* 2H-AlN, vacancy-Si pair (V_Al–Si_Al), spin state with total moment 1 μB for defect charge -1 and 0 μB for defect charge -2, metastable form of the defect at charge -1: DD-r²SCAN + one-dimensional multiphonon theory with HSE06 coupling (remark: from an extrapolated curve; other routes probably dominate; such values missed their lab check badly, and real capture can be far faster) hole-capture cross section of the -2 charge state at room temperature, direct multiphonon process 1.6e-23 cm²
* amorphous Ga-Zn oxide (Ga:Zn = 1:5), O atom (neighbours Zn at 1.94 Å (which has 4 O), Zn at 1.95 Å (4 O), Zn at 1.97 Å (4 O), Zn at 2.09 Å (4 O); 2.63 Å from the defect) at interstitial H (charge -1; as H on metal; nearest metals Zn at 1.8 Å, Zn at 1.8 Å, Zn at 2.6 Å, Zn at 2.8 Å and Zn at 2.8 Å): HSE06 ΔSCF on r²SCAN geometries (remark: not checked against measurements; a learned potential made the glass; usually not the lowest form at this charge; without the cell's charged background, about 0.2 eV higher per unit of positive charge) ΔBE(O 1s) relative to the O mean in the defect-free film -0.84 eV
* the reaction SiClF3* → SiClF2* + F* on Si-terminated HfSi(210) (axes b < c < a): harmonic transition-state theory on optB88-vdW//rev-vdW-DF2 (remark: the same calculation in rev-vdW-DF2 missed its lab check on barriers; DFT didn't follow the whole path) log10 k_fwd (s⁻¹) at 200 °C 9.2, log10 k_fwd (s⁻¹) at 300 °C 9.7, log10 k_fwd (s⁻¹) at 400 °C 10.0, log₁₀(k_−1/s⁻¹), reverse step, per site with θ = 1 for each reacting adsorbate, T = 300 °C -2.6, log10 of the reaction probability per gas-surface collision at 300 °C -2.0
* Si(100)-(2×1), with one H on each dimer atom, band of the rock of CH3 bonded to C (the 2nd highest in wavenumber of 5 such; 4 modes per cell) at the reacting site after the step Si-H* + Mo(NtBu)2(NMe2)2 → Si-Mo(NtBu)2(NMe2)* + HNMe2, 1.2 nm² cell: rev-vdW-DF2 (remark: the product may have lower forms) intensity-weighted band center in the harmonic approximation 1007 cm⁻¹
* β-Ga2O3, O-H pair (O_i–H_i), spin state with total moment 1 μB for defect charge 0 and 0 μB for defect charge -1, metastable form of the defect at charge -1: HSE06 + one-dimensional multiphonon theory (remark: one charge is never the lowest (negative U); depends on where the coupling is taken; such values missed their lab check badly, and real capture can be far faster) electron trapping cross-section at room temperature, direct multiphonon mechanism, trap charge 0 before capture 1.8e-16 cm², electron trapping cross-section at 150 K, direct multiphonon mechanism, trap charge 0 before capture 2.5e-16 cm², electron trapping cross-section at 450 K, direct multiphonon mechanism, trap charge 0 before capture 1.5e-16 cm², C_n (300 K, direct multiphonon capture, defect charge q = 0 before capture) 4.1e-09 cm³/s, apparent activation energy for thermally activated electron capture, from σ_n(T) near 300 K, capture at charge 0 -0.01 eV
* bare Al(111), surface Al atom (bonded to 9 Al, and to N of the adsorbate; 0.2 Å above the adsorbate-free surface's top heavy atom; one of 2 alike) beside the adsorbed product of the step N2H4 → NH2* + NH2* (N2H4 dissociates at its N-N bond), coverage 0.91 per nm²: r²SCAN ΔSCF on r²SCAN+rVV10 geometries (remark: its lab check passed, but had no case like this; the product may have lower forms) Al 2p3/2 binding energy (referenced to the Fermi level, calibrated to one measured line) 73.06 eV, E_B(Al 2p3/2) − E_B(substrate Al 2p3/2) 0.41 eV, Al 2p3/2 CLS in the initial-state approximation, relative to the substrate peak 0.38 eV, core-hole screening contribution to the Al 2p3/2 BE shift relative to the substrate signal 0.03 eV
* clean rutile SnO2(110) surface, ligand transfer O* + MoF6 → O-MoF5* + F*, which hands F to a top Sn atom (originally bonded to 5 O), A = 1.29 nm² per surface cell: HSE06-D3(BJ)//r²SCAN+rVV10 (remark: not checked against measurements; a higher saddle may lie on the way; sensitive to the slab's thickness; the saddle may be that of another motion) activation energy from the adsorbed state 0.00 eV, transition-state energy vs. reactants at infinite separation -1.59 eV, barrier height for the reverse reaction 0.52 eV, max_(i<j) (E_j − E_i) along the reaction path 0.00 eV
* monoclinic ZrO2, Si-Mg pair (Si_Zr–Mg_Zr), most stable configuration of each charge state: DD-r²SCAN (remark: not checked against measurements) trace of the relaxation volume tensor for q = -2, E_F at the VBM 4.0 Å3, relaxation volume for q = -2, E_F at the CBM 3.4 Å3, change in formation energy per unit tensile biaxial strain in the (001) plane for charge state -2 with the Fermi level at the valence band maximum 120 meV/%, slope of defect formation energy vs. tensile strain, uniaxial stress along [100], charge -2, Fermi level at the valence band edge -54 meV/%
* trigonal LiNbO3, Mn atom occupying a Li lattice site: DD-RSH-CAM (remark: less sure for a partly filled d or f shell; an unsure finite-size correction; a charge may not be stable; the carriers may be the host's own; this method missed its lab check) ε(+6/+5) − E_v 1.28 eV, E_c − ε(+6/+5) 4.91 eV
* 4H-SiC(0001), with one H on each top Si atom, after replacing 1.0 H per nm² by Cl, reaction H(surface) + 1/2 Cl2(g) → Cl(surface) + 1/2 H2(g), 0.98 nm² cell: rev-vdW-DF2//r²SCAN+rVV10 (remark: r2SCAN+rVV10 missed its lab check on metals; on the hexagonally stacked one of this polytype's two terraces) cumulative average reaction energy up to this coverage, starting from zero -1.81 eV
* amorphous gallium-zinc oxide (5:1 Ga:Zn), Ga atom (neighbours O at 1.87, 1.87, 1.88 and 1.91 Å; nearest metal Ga at 3.06 Å; 4.56 Å from the defect) at an O vacancy holding one H (charge 0; as H on metal; the missing O was bonded to 2 Ga and 1 Zn; nearest metals Ga at 1.8 Å, Zn at 2.0 Å, Ga at 2.2 Å, Ga at 2.6 Å and Ga at 2.8 Å): LAK on r²SCAN geometries (remark: a learned potential made the glass; it may ionize in a larger cell; this form is never the stable one in HSE06) s contribution to the local spin moment in the PAW sphere 0.011 electrons, p-orbital spin population in the atom's PAW sphere 0.006 electrons, d spin density integrated over the atom's PAW sphere 0.002 electrons
* Cl abstraction from adsorbed Al(N(CH3)2)2Cl, yielding Al(N(CH3)2)2* + Cl*, on the Al-terminated (110) surface of D023 ZrAl3: RPBE//rev-vdW-DF2 (remark: this method puts whole depositions too far uphill) reaction energy for separately adsorbed reactants and products -0.09 eV